MnRhTiS4 (Cm)
functional: r2SCAN
resistivity–mean free path product along the worst axis: 159 ×10⁻¹⁶ Ω m²
charge-current spin polarization P_j: -98 %

Hf3Ir5 (Cmmm)
functional: r2SCAN
resistivity–mean free path product along the worst axis: 19.1 ×10⁻¹⁶ Ω m²

ScHfCuZn (P4mm)
functional: r2SCAN
resistivity–mean free path product along the worst axis: 16.9 ×10⁻¹⁶ Ω m²

La2Pd4AsP3 (P-4m2)
functional: r2SCAN
resistivity–mean free path product along the worst axis: 46.4 ×10⁻¹⁶ Ω m²

ZrGe2 (Cmcm)
functional: r2SCAN
resistivity–mean free path product along the worst axis: 55.0 ×10⁻¹⁶ Ω m²

PrMo6Se8 (R-3)
functional: r2SCAN
resistivity–mean free path product along the worst axis: 93.7 ×10⁻¹⁶ Ω m²

ScRhGa2 (Cmcm)
functional: r2SCAN
resistivity–mean free path product along the worst axis: 13.2 ×10⁻¹⁶ Ω m²

V6CrRh (Cmmm)
functional: r2SCAN
resistivity–mean free path product along the worst axis: 12.2 ×10⁻¹⁶ Ω m²

CuCrRhSe4 (Imma)
functional: r2SCAN
resistivity–mean free path product along the worst axis: 44.6 ×10⁻¹⁶ Ω m²
charge-current spin polarization P_j: 9 %

La8PtSe4S3 (R-3m)
functional: r²SCAN+rVV10
resistivity–mean free path product along the worst axis: 35.5 ×10⁻¹⁶ Ω m²

LaY4Te5 (Immm)
functional: r²SCAN+rVV10
resistivity–mean free path product along the worst axis: 17.3 ×10⁻¹⁶ Ω m²

LaNi2AsP (P4/nmm)
functional: r2SCAN
resistivity–mean free path product along the worst axis: 38.3 ×10⁻¹⁶ Ω m²

ordered Ni3Sn0.25Ge0.75 (P4/mmm)
functional: r2SCAN
resistivity–mean free path product along the worst axis: 52.6 ×10⁻¹⁶ Ω m²
charge-current spin polarization P_j: 16 %

Hf2AlSi (Amm2)
functional: r2SCAN
resistivity–mean free path product along the worst axis: 18.6 ×10⁻¹⁶ Ω m²

CaEu3V4O12 (Pm)
functional: r²SCAN+U
resistivity–mean free path product along the worst axis: 816 ×10⁻¹⁶ Ω m²
charge-current spin polarization P_j: -9 %

Sc4AlGe7 (I-4m2)
functional: r2SCAN
resistivity–mean free path product along the worst axis: 53.1 ×10⁻¹⁶ Ω m²

Ti4PdIn (P4/mmm)
functional: r2SCAN
resistivity–mean free path product along the worst axis: 26.8 ×10⁻¹⁶ Ω m²

Sr2Cu3InSn4 (P-4m2)
functional: r2SCAN
resistivity–mean free path product along the worst axis: 62.3 ×10⁻¹⁶ Ω m²

Fe5Co (C2/m)
functional: r2SCAN
resistivity–mean free path product along the worst axis: 11.4 ×10⁻¹⁶ Ω m²
charge-current spin polarization P_j: 58 %

Pd12Cu3Al (P4/mmm)
functional: r2SCAN
resistivity–mean free path product along the worst axis: 8.24 ×10⁻¹⁶ Ω m²

La2CuAg (Pmc21)
functional: r2SCAN
resistivity–mean free path product along the worst axis: 39.7 ×10⁻¹⁶ Ω m²

Ba3Sr2Al5Sn (P-6m2)
functional: r2SCAN
resistivity–mean free path product along the worst axis: 48.5 ×10⁻¹⁶ Ω m²

TaFe2Pd (P4/mmm)
functional: r2SCAN
resistivity–mean free path product along the worst axis: 14.8 ×10⁻¹⁶ Ω m²
charge-current spin polarization P_j: -57 %

Bi2ZnO6 (P42/mnm)
functional: r2SCAN
resistivity–mean free path product along the worst axis: 596 ×10⁻¹⁶ Ω m²